Calculated properties

According to r2SCAN, Hf on Ga's site near the interface of amorphous HfO2 on amorphous InGa3Zn2O8 (1.4 Å into the amorphous InGa3Zn2O8 from interface 1, at a site bonded to 5 O) (remark: one site in one model; shallow levels aren't counted; includes a wider rearrangement of the stack) has a stable charge across the gap of amorphous InGa3Zn2O8 of 1 e.
According to r²SCAN+rVV10, Pca2₁ Hf$_{0.5}$Zr$_{0.5}$O$_2$ with Ca on 3.12% and W on 3.12% of the cation sites (fully relaxed, single Hf$_{15}$Zr$_{15}$CaWO$_{64}$ SQS) has an effective coordination number of Ca of 6.8, a mean bond length of Ca of 2.296 Å, an effective coordination number of Hf of 6.7, a mean bond length of Hf of 2.131 Å, an effective coordination number of Zr of 6.7 and a mean bond length of Zr of 2.141 Å.
At the r2SCAN level, the fcc Cu Σ5(210)[001] symmetric tilt grain boundary with substitutional Se (30-site bicrystal (narrowest width 3.6 Å, GBs 12 Å apart) with one Se per 0.14 nm² of GB, stretched normal to the GB plane at 0 K with the lateral cell vectors frozen) (remark: not checked against measurements; a rearranged structure's, as it gave way in part first, so it may depend much on the loading steps; usually a few % past an instability) shows an ideal tensile strength (the highest normal stress) of 14.5 GPa.
According to r2SCAN, iron-doped wurtzite AlN (8.33% of cation sites) (zero pressure, one Al$_{44}$Fe$_4$N$_{48}$ SQS, single-domain state) (remark: not checked against measurements) has a piezoelectric constant e33 of 1.40 C/m², a piezoelectric constant e31 of -0.55 C/m², a piezoelectric constant e15 of -0.27 C/m² and a piezoelectric constant e31,f of a clamped film of -0.97 C/m².
At the HSE06 level, a magnesium–carbon defect pair ($\mathrm{Mg_{Si}}$–$\mathrm{C_{Si}}$) in beta-trisilicon tetranitride (charge -1, spin 1/2, about C1 symmetry, nucleus: Si with 4 N at 1.70 to 1.75 Å, 1.7 Å from the atom with the most spin) (remark: the isotropic part lacks core polarization) shows a principal ²⁹Si hyperfine value (smallest in size) of 25.2 MHz, a principal ²⁹Si hyperfine value (middle in size) of 27.3 MHz and a principal ²⁹Si hyperfine value (largest in size) of 28.9 MHz.
According to r²SCAN ΔSCF on r²SCAN+rVV10 geometries, a Si atom (in SiH3; bonded to 3 H, and to N of the surface) of reacted SiH3Cl (split into SiH3 (on N and Ti) and Cl (on Ti)) on bare TiN(100) (coverage 0.86 per nm²) (remark: its lab check passed, but had no case like this; other products may be lower) has a core-level Si 2p3/2 binding energy (from the Fermi level, calibrated to one measured line) of 101.70 eV.
According to r²SCAN+rVV10//rev-vdW-DF2, Al(iPr-amd)(C2H5) adsorbed on Al/Cu-terminated η2-CuAl(001) (axes b < c < a) (iPr-amd: N,N'-diisopropylacetamidinate) (remark: the same calculation in rev-vdW-DF2 missed its lab check) has a formation energy (against Al(s), CH4(g), NH3(g) and H2(g)) of 6.05 eV.
At the HSE06 level, an As vacancy near the interface of In$_{0.5}$Al$_{0.5}$As strained in-plane to the In$_{0.5}$Ga$_{0.5}$As(001) lattice (2.2 Å deep in In$_{0.5}$Al$_{0.5}$As from interface 1, site coordinated by 2 Al and 2 In) (remark: one site in one model; the defect moves or rebonds away from this site) shows a net spin moment (charge state -3) of 0.00 μB and a shortest distance across the vacancy, Al-In (charge state -3) of 2.67 Å.
According to r²SCAN+rVV10, the reaction Ge-S + H2 → Ge-H + H-S of one molecule with one Ge-S bond in a-GeS$_2$ (arithmetic mean across 3 typical bonds) (remark: this method missed its lab check on reaction energies; a learned potential made the glass) has a reaction energy (from the free gas and the empty glass, negative if favourable) of 0.39 eV.
At the rev-vdW-DF2 level, the reaction HI* → H* + I* on Mo(110) precovered with 2.3 acac per nm² (1.75 nm² cell, acac: acetylacetonate) (remark: this method missed its lab check on clean surfaces' barriers; the layer has a lower arrangement that the search missed; the saddle is mainly another motion than the bond's breaking) shows an activation barrier from the adsorbed reactant of 0.43 eV.
At the HSE06 level, an O vacancy near the interface of Hf$_{0.5}$Zr$_{0.5}$O$_2$/SiO$_2$ on Si(001) (3.6 Å into the amorphous Hf0.5Zr0.5O2 from interface 2, the first interface of SiO2 with Hf0.5Zr0.5O2, at a site bonded to 1 Hf + 3 Zr) (remark: one site in one model; this method missed its lab check) shows an isotropic Zr-91 hyperfine coupling of the atom with the most spin (charge state +1) of -92.0 MHz.
According to RPBE on r²SCAN geometries, antimony in place of an hafnium atom in amorphous Hf$_{41}$Si$_{11}$N$_{48}$ (mean of the per-site values) (remark: not checked against measurements; a learned potential made the glass) has a substitution energy (against bulk Sb and bulk Hf) of 3.63 eV.
At the PBEsol at r²SCAN's lattice level, nitrogen at an interstitial site in cubic gallium monoarsenide (charge 0, C2v symmetry, local vibrational mode: the 3rd highest of 3, mostly of atoms other than the defect's N) (remark: may lie within the host's longitudinal optical band) shows a harmonic wavenumber (64-site cell, one k-point) of 283 cm-1.
At the HSE06-D3(BJ)//r²SCAN+rVV10 with a ωB97M-V cluster correction level, the reaction O-Zr(NEtMe)3* + H2O + H2O → O-Zr(NEtMe)2(OH)* + HNEtMe + H2O (co-reactant's ligand exchange; following O-H* + Zr(NEtMe)4 → O-Zr(NEtMe)3* + HNEtMe; the grafted Zr is bonded to one O and one OH of the surface) on α-cristobalite SiO$_2$(101) with a single-silanol surface concentration of 4.9 × 10¹⁴ cm⁻² (periodic cell with a 1.63 nm² cross section) (remark: r2SCAN+rVV10 missed its lab check on barriers; a barrierless path may exist; other bonds change too) shows an activation barrier (from the adsorbed state) of 0.45 eV, a transition-state energy (relative to the separated reactants) of -0.78 eV, a reverse barrier (from the adsorbed products) of 1.31 eV and an overall barrier (largest rise from any state to a later one, desorption included) of 0.45 eV.
According to PBEsol ΔSCF on HSE06 geometries, an O atom (bonded to 2 Si at 1.59 to 1.61 Å with an angle of 138°; 4.2 Å from the defect's centre; 3.0 Å into the amorphous SiO2 from the interface at the Si face (0001) of 4H-SiC) at interstitial H (charge +1; 1.4 Å into the amorphous SiO2 from the interface at the Si face (0001) of 4H-SiC) in a stack of nitrided SiO$_2$ film on the polar 4H-SiC surfaces (remark: atoms' shifts narrowly missed their lab check; one small model of the interface) has a core-level O 1s binding-energy shift (relative to the mean line inside the amorphous SiO2 without the defect) of 0.09 eV, an initial-state part of the O 1s shift (relative to the mean line inside the amorphous SiO2 without the defect) of 0.29 eV and a final-state (screening) part of the O 1s shift (relative to the mean line inside the amorphous SiO2 without the defect) of -0.20 eV.
According to HSE06, a titanium–lanthanum defect pair ($\mathrm{Ti_{Hf}}$–$\mathrm{La_{Hf}}$) in ordered Hf$_{0.5}$Zr$_{0.5}$O$_2$ [Pc] (polar orthorhombic phase, Hf and Zr in alternate (001) planes, charge 0, spin 1/2, about C1 symmetry, nucleus: O with 1 Hf at 2.13 Å, 1 Ti at 2.16 Å, 1 O at 2.23 Å and 1 Zr at 2.26 Å, with the most spin) (remark: a lower, rearranged state exists) has a net p spin on the atom (in its PAW sphere) of 0.524 electrons.
At the HSE06 (relaxed in HSE06) level, substitutional F on the O site in amorphous In-Zn-O (In:Zn = 1:3) (former O site (originally 3 × Zn at 1.93/1.96/2.19 Å, 1 × In at 2.17 Å)) (remark: a learned potential made the glass; not checked against measurements; one site in one model) shows a Fermi level, counted upwards from the conduction band minimum, at which the ion takes two electrons and parts into a neutral O vacancy and a distant ion (charge +1) of 1.01 eV.
At the HSE06 ΔSCF on r²SCAN+rVV10 geometries level, a C atom (bonded to 3 H and N; one of 2 alike) of intact adsorbed AlH3(NEtMe2) on hydroxyl-covered (0001) face of alpha-Al$_2$O$_3$ bearing 15.3 bridged OH groups per square nanometre (adsorption density 0.73 nm⁻²) (remark: not checked against measurements) shows a core-level C 1s binding-energy shift (relative to C bonded to 3 H and N in gaseous AlH3(NEtMe2)) of -1.24 eV.
At the rev-vdW-DF2 level, SiH$_2$Cl/PF$_3$-covered tetragonal MoSi$_2$(112) (Si-terminated, 4.0 PF$_3$/nm²) (simulation cell of 1.24 nm² in the surface plane) (remark: the surface itself rearranges; the layer rearranges into a lower form than its reference; an adsorbed state may be short-lived; the layer has a lower arrangement that the search missed; the search may have missed a lower arrangement of the layer) shows a net Bader charge on the adsorbate of 0.02 e, a work function change on adsorption of -0.04 eV and a highest harmonic wavenumber of the adsorbate of 2185 cm-1.
At the r2SCAN level, nitrogen-site iridium in hexagonal niobium(III) nitride [P-6m2] shows a Bader charge of Ir of -1.16 e, a magnetic moment of Ir of 0 μB, a relaxation volume of 17.1 Å³, a shortest Ir-Nb distance of 2.40 Å and a shortest Ir-N distance of 2.95 Å.
According to r2SCAN, an O atom (bonded to 3 In and 1 Zn; 3.39 Å from the defect) at interstitial H (charge -1; as a hydroxyl; nearest metals Zn at 2.4 Å, Zn at 2.4 Å, In at 2.6 Å, In at 2.7 Å and Zn at 2.7 Å) in amorphous In-Zn oxide (In:Zn = 1:2) (remark: not checked against measurements; a learned potential made the glass; it may ionize in a larger cell; metals trap two of the electrons, and in HSE06 such forms are almost never as stable as charge +1; includes a lasting rearrangement of the glass; without the cell's charged background, about 0.2 eV higher per unit of positive charge; with the core hole its sign may differ) has an initial-state O 1s binding-energy shift (relative to its element's mean in the defect-free film) of 0.05 eV and an initial-state O 1s binding-energy shift (relative to the same atom without the defect) of -0.17 eV.
At the r2SCAN level, Mg at the W(001)/TiN(001) coincidence interface (solute coverage 1 atom per 0.80 nm², 8:9 coincidence cell, 45° rotation, TiN strained -0.2% and -0.2%) (remark: not checked against measurements; an idealized interface, with no sites tried inside the TiN) shows a segregation energy from a substitutional site in bulk W (negative if bound) (most stable site) of -1.32 eV.
According to r²SCAN with a full core hole, an O atom (of a hydroxyl; neighbours Ga at 1.88 Å (which has 4 O), Zn at 2.17 Å (4 O); H at 0.972 Å; 0.97 Å from the defect) at interstitial H (charge +1; as a hydroxyl; nearest metals Ga at 2.4 Å, Zn at 2.7 Å, Zn at 2.9 Å, Zn at 2.9 Å and Ga at 3.1 Å) in InGaZnO$_4$ (amorphous, low density, 5.24 g/cm³) (remark: such values missed their lab check; a learned potential made the glass) has a shift of the onset of the O K-edge absorption (relative to the same atom without the defect) of 1.53 eV and a shift of the centroid of the O K-edge absorption (relative to the same atom without the defect) of 0.48 eV.
According to r2SCAN, cubic magnesium aluminium oxide [Fd-3m] (spinel-type structure, tensile loading in the [111] direction, remaining stresses relaxed to zero) has a transverse strain (along [1-10], at 15% tensile strain) of -1.6 %, a transverse strain (along [1-10], at 17.5% tensile strain) of -1.5 %, a transverse strain (along [1-10], at 20% tensile strain) of -1.3 %, a transverse strain (along [1-10], at 22.5% tensile strain) of -1.0 % and a transverse strain (along [1-10], at 25% tensile strain) of -0.8 %.
According to r²SCAN+rVV10, aluminum and molybdenum co-doped tetragonal-phase HfO$_2$ (P42/nmc), at 6.25% and 3.12% of cation sites, respectively (fully relaxed, single Hf$_{29}$Al$_2$MoO$_{64}$ SQS) (remark: this method missed its lab check; the tetragonal cell is distorted, and is tetragonal only on average) has an energy relative to the polar Pca21 phase of 17.8 meV per formula unit.
According to DD-r²SCAN, Co on Ti's site in tetragonal SrTiO3 [I4/mcm] (net spin 4 μB at charge -1 and 3 μB at charge -2) (remark: depends on the cell's size; may include a distortion of the host itself) has a transition level above valence band (-1/-2) of 1.99 eV and a transition level below conduction band (-1/-2) of 1.76 eV.
According to r²SCAN+rVV10, the reaction O-H* + CoCp2 → O-Co(C5H5)* + CpH (first ligand exchange) on hydroxylated monoclinic HfO2(-111), with 2.3 terminal OH and 2.3 bridging OH per nm² (1.31 nm² cell) (remark: not checked against measurements) has an adsorption energy before reaction (negative if bound) of -1.02 eV, a reaction energy (from the separated reactants to the separated products, at the best site found) of -0.06 eV and a reaction energy (from the separated reactants to the adsorbed products, before desorption) of -0.15 eV.
At the G0W0@ωB97X-D3(BJ)//ωB97X-D3(BJ) level, gaseous NbEtCl4 (name: tetrachloro(ethyl)niobium) (remark: not checked against measurements) shows a binding energy of occupied level 7 (counted from the highest, with levels of like energy grouped) of 12.9 eV, a binding energy of occupied level 8 (counted from the highest, with levels of like energy grouped) of 13.4 eV, a binding energy of occupied level 9 (counted from the highest, with levels of like energy grouped) of 13.4 eV, a binding energy of occupied level 10 (counted from the highest, with levels of like energy grouped) of 13.8 eV, a binding energy of occupied level 11 (counted from the highest, with levels of like energy grouped) of 14.0 eV and a binding energy of occupied level 12 (counted from the highest, with levels of like energy grouped) of 14.0 eV.
According to B3LYP-D4/C-PCM, the first transition state in the aqueous cleavage of the Si-N bond of SiF3-NHSi(NH2)3 (a cluster model of silicon nitride) by F⁻ (3 further explicit waters, etchant at 1 mol/L, associative path; at this point: Si-F forms) has a Si-N distance (bond to the leaving group) of 1.666 Å, a magnitude of the imaginary frequency of 30 cm-1, a Si-F distance (forming bond) of 3.002 Å and an angle between the forming bond and the bond to the leaving group of 78 degrees.
According to optB86b-vdW on r²SCAN geometries, yttrium diffusion by exchange with a vacancy in cubic cobalt disilicide [Fm-3m] (Co-site substitutional–vacancy pair, vacancy also on the Co site) (remark: not checked against measurements; activation energies built on it missed their lab check) has a migration barrier (in all three dimensions) of 2.62 eV and a top of the highest hop in which the guest moves (above the lowest guest-vacancy pair) of 2.67 eV.
At the r2SCAN level, a Ga atom (bonded to 4 O; 3.95 Å from the defect) (the higher in shift of 2 such) at interstitial H (charge -1; as a hydroxyl; nearest metals Ga at 2.5 Å, In at 2.7 Å, Ga at 3.1 Å, In at 3.2 Å and Ga at 3.2 Å) in amorphous ternary oxide containing indium and gallium in a mole ratio of 1 to 2 (remark: not checked against measurements; a learned potential made the glass; the structure isn't a minimum in HSE06; metals trap two of the electrons, and in HSE06 such forms are almost never as stable as charge +1; includes a lasting rearrangement of the glass; without the cell's charged background, about 0.2 eV higher per unit of positive charge; with the core hole its sign may differ) shows an initial-state Ga 1s binding-energy shift (relative to its element's mean in the defect-free film) of -0.05 eV and an initial-state Ga 1s binding-energy shift (relative to the same atom without the defect) of -0.02 eV.
At the HSE06 on HSE06+D3(BJ) geometries level, an O atom (bonded to 3 Hf at 2.09 to 2.18 Å; 1.1 Å from the defect's centre; 1.9 Å into the amorphous HfO2 from the interface) at an O vacancy (charge +2; 1.1 Å into the amorphous HfO2 from the interface) in a stack of a-HfO$_2$ on monolayer WS$_2$ (remark: one small model of the interface; atoms move off their sites; the defect has rebonded away from its first site) shows an intrinsic-atomic-orbital (IAO) charge of O (ground state) of -0.80 e.